Simulation summary

BaAlGaB2O7 (R3)
functional: DFT-PBEsol
formation energy: -2.62 eV/atom

TaNb2Au6Ga3 (Cmmm)
functional: DFT-HSE06
formation energy: -0.11 eV/atom

ordered Sn0.5Ge0.5Se0.5Te0.5 (Pmn21)
functional: DFT (LDA)
formation energy: -0.20 eV/atom

InPS2Se2 (C2)
functional: PET-OMat-S+D3(BJ) (machine-learned potential)
formation energy: -0.35 eV/atom

CuBO2 (I-42d)
functional: MS0
formation energy: -1.51 eV/atom

ordered Zr0.5Ti0.5Te3 (Pm)
functional: optPBE-vdW
formation energy: -0.60 eV/atom

YSc2InN4 (Pmmm)
functional: PET-OMat-S (machine-learned potential)
formation energy: -1.30 eV/atom

La2AsTe (R-3m)
functional: PET-OMat-S (machine-learned potential)
formation energy: -1.65 eV/atom

BaPt3Si2 (P6/mmm)
functional: DFT-HSE06
remark: doubtful: it includes the strain energy of another functional's geometry
formation energy: -0.87 eV/atom

Cd4Hg3S6Se (R3m)
functional: DFT-r2SCAN
formation energy: -0.57 eV/atom

Ga2AlBP4 (Amm2)
functional: DFT (LDA)
remark: doubtful: it includes the strain energy of another functional's geometry
formation energy: -0.27 eV/atom

BiGa2Al3As6 (P3m1)
functional: DFT-r2SCAN
formation energy: -0.38 eV/atom